Computed values

Zr3Ti2Ir3 [P63/mcm] was studied in r2SCAN+SOC, where its formation enthalpy equals -0.9 eV atom⁻¹.

the tetragonal Sc5PtNi4 (110) surface [P4/mmm, No. 123] (8.9-Å-thick slab) was studied in DFT-r2SCAN, where its work function φ equals 3.5 eV.

Mg2MnSe3 [Imm2] was studied in DFT-r2SCAN (remark: not the ground state; doubtful), where its harmonic mean of the directional hole effective masses equals 0.543 m₀.

Cl substituting for Se (site 1 of 3) in CdHgSeTe [P3m1] (1 in 9) was studied in MS-B86bl (remark: doubtful: the moment doesn't fit the electron count, so bands are partly filled on this k-mesh), where its net magnetic moment of the simulation cell (spin only) equals 0.555 Bohr magnetons and its largest on-site spin moment equals 0.038 Bohr magnetons.

Within DFT-HSE06, the monoclinic Ca2O2Cl3 (010) surface [C2/m, No. 12] (10.0-Å-thick slab) is found to have a calculated energy band gap of 0.0 eV.

The (110) surface of WMoAl2 [P4mm] (11.4 Å film) was studied in DFT-PBEsol, where its average DOS within approximately ±0.2 eV of the Fermi level equals 0.449 states/eV per atom.

A neutral Ge_Hf center in monoclinic Hf2SnGeO8 [P2/m, No. 10] (calculated in a cell of 24 atoms) was studied in DFT-r2SCAN, where its average outward movement of the atoms coordinating the defect site equals -0.127 angstrom and its maximum atomic displacement in the host lattice equals 0.149 angstrom.

Within DFT-HSE06, a neutral Vac_O center (4-fold site) in rhombohedral MgIn2VO6 [R3, No. 146] (calculated in a cell of 40 atoms) is found to have an average DOS within approximately ±0.4 eV of the Fermi level of 0.000 states/eV per atom, a net magnetic moment of the simulation cell (spin only) of 4 Bohr magnetons and a largest on-site spin moment of 0.837 Bohr magnetons.